Bi<sub>2</sub>GeO<sub>5</sub> (Cmc2<sub>1</sub>, no. 36) / r²SCAN (remark: without LO-TO splitting) / ω<sub>max</sub>(Γ): 855 cm^-1
Ag<sub>3</sub>SeF (R3, no. 146) / PBEsol+D3 (remark: doubtful: it relaxed to a cell whose proportions differ from the given one's by over 8%) / lowest zone-center optical phonon frequency (negative if imaginary): 66.76 cm^-1
Lu<sub>2</sub>Si<sub>2</sub>O<sub>7</sub> (C2/m, no. 12), under 8 GPa pressure / r²SCAN (remark: without LO-TO splitting) / ω<sub>max</sub>(Γ): 1140 cm^-1
InGaSb<sub>2</sub> (P3m1, no. 156) / GGA-PBEsol / heat of formation: -0.07 eV atom⁻¹
Co<sub>3</sub>NiFe<sub>4</sub> (Im-3m, no. 229) / r²SCAN / net magnetization: 2.29 μB per atom
CNb<sub>2</sub> (P-3m1, no. 164) / PET-MAD-S 1.6 (machine-learned potential) / volume per atom: 14.2 Å³ per atom
Ta<sub>2</sub>Co<sub>3</sub>Cu (R-3m, no. 166), shear strain of +6.75% between the [0001] and [1-100] directions / EAM (force field) / lowest zone-center optical phonon frequency (negative if imaginary): 33.25 cm^-1
LiICl<sub>2</sub> (P6<sub>3</sub>/mmc, no. 194) / r²SCAN (remark: doubtful) / mean electronic dielectric constant ε<sub>∞</sub>: 3.664 / long-wavelength index of refraction (isotropic average): 1.914
KSrSCl (R3m, no. 160) / GGA-PBEsol / static ε<sub>r</sub>: 7.6
Cs<sub>2</sub>TaOF<sub>5</sub> (I4mm, no. 107) / vdW-DF-cx / heat of formation: -3.30 eV atom⁻¹
Rb2InBiBrCl5 (P1) / PET-MAD-S 1.6 (machine-learned potential) / modulus of rigidity (Hill average): 5.32 GPa / Hill Young's modulus E<sub>H</sub>: 14.21 GPa / largest normal-mode wavenumber at the simulation cell's Brillouin-zone center: 239.5 cm^-1 / alloy formation enthalpy from the R3 parent compounds Rb<sub>2</sub>InBiCl<sub>6</sub> and Rb<sub>2</sub>InBiBr<sub>6</sub>: -1.009 meV per atom / Poisson's ratio ν<sub>H</sub> in the Hill approximation: 0.335 / longitudinal sound speed in the polycrystalline material: 2.472 km s⁻¹
ZnGa<sub>2</sub>SnN<sub>4</sub> (I-4, no. 82) / GGA-PBEsol / bulk elastic modulus: 168 GPa
PbGe<sub>2</sub>Te<sub>3</sub> (Cm, no. 8) / rev-vdW-DF2 / volume per atom: 31.9 Å³ per atom
TaPt<sub>5</sub> (C2/m, no. 12), -1.5% biaxial strain parallel to (001) / r²SCAN / electronic DOS in a window of about ±0.2 eV centered on the Fermi energy: 0.595 states/eV per atom / strain energy per atom: 7.492 meV per atom / mean in-plane stress σ<sub>∥</sub> (positive = tensile): -5.361 GPa
MgZrAuPd (F-43m, no. 216) / MS-PBEl / computed band-gap energy: 0.00 eV
CsCdCuSe<sub>2</sub> (Cmme, no. 67) / GGA-PBEsol / lowest zone-center optical phonon frequency (negative if imaginary): -42.38 cm^-1 / mean electronic dielectric constant ε<sub>∞</sub>: 5.765 / long-wavelength index of refraction (isotropic average): 2.401
Sn3GeO8 (Pmmm) / r²SCAN / volume per atom: 11.4 Å³ per atom
Sn<sub>2</sub>S<sub>3</sub>Se (P3m1, no. 156) / SevenNet-0 (machine-learned potential) (remark: doubtful: it includes the strain energy of another functional's geometry) / heat of formation: -0.18 eV atom⁻¹
Mg4Zn2Te3S3 (P1) / LDA (remark: doubtful: it includes the strain energy of another functional's geometry) / heat of formation: -0.96 eV atom⁻¹
ZnSnF<sub>6</sub> (P312, no. 149) / GGA-PBEsol / bulk elastic modulus: 49 GPa
CaYIrRh3 (R3m) / PET-OMAD-S (machine-learned potential) / heat of formation: -0.58 eV atom⁻¹
In2GeSTe2 (P3m1) / GGA-PBEsol / heat of formation: -0.23 eV atom⁻¹
Mg<sub>3</sub>ZnS<sub>3</sub>Te (Pm, no. 6) / GGA-PBEsol / CBM effective mass: 0.22 mₑ
YLuPAsO<sub>8</sub> (I-4m2, no. 119) / LDA / computed smallest direct gap: 4.313 eV
LuScAu<sub>2</sub>O<sub>6</sub> (P2/m, no. 10), +1.5% biaxial strain parallel to (100) / PET-MAD-S 1.6 (machine-learned potential) / strain energy per atom: 6.319 meV per atom / mean in-plane stress σ<sub>∥</sub> (positive = tensile): 4.903 GPa
ScLiS<sub>2</sub> (R-3m, no. 166) / r²SCAN / theoretical density: 2.122 g cm⁻³ / average nearest-neighbor distance: 2.334 angstrom / lattice parameter a: 3.798 angstrom / unit-cell edge length c: 21.80 angstrom / Li-site bond length averaged over the 2 nearest neighbours: 2.247 angstrom
Ta<sub>2</sub>Hf<sub>5</sub> (I4/mmm, no. 139) / PET-MAD-S 1.6 (machine-learned potential) / volume per atom: 21.1 Å³ per atom
Cs2KAlCl6 (Fm-3m) / GGA-PBEsol / static ε<sub>r</sub>: 8.5
FrCs<sub>4</sub>HBr<sub>4</sub> (I4/m, no. 87), +1.5% uniaxial deformation along [100] / r²SCAN / lowest zone-center optical phonon frequency (negative if imaginary): 12.03 cm^-1
BaLaPd<sub>2</sub> (P4/mmm, no. 123) / GAM / volume per atom: 29.3 Å³ per atom
Mo<sub>8</sub>FeW (P-1, no. 2) / r²SCAN (remark: not the ground state) / electronic DOS in a window of about ±0.2 eV centered on the Fermi energy: 0.593 states/eV per atom / spin polarization near the Fermi level: 10.20 % / max. atomic spin moment m<sub>s</sub>: 2.929 μB
HfNb3P2 (I4mm) / PET-OMAD-S (machine-learned potential) / C44: 72.37 GPa / Poisson's ratio ν<sub>H</sub> in the Hill approximation: 0.400